## Ru atom inserted into amorphous Ru80P20, relaxed from the largest voids, mean over sites
r2SCAN results
remark: this method missed its lab check; a learned potential made the glass; single hops understate the barrier to diffusion
smallest single-jump activation barrier: 1.35 eV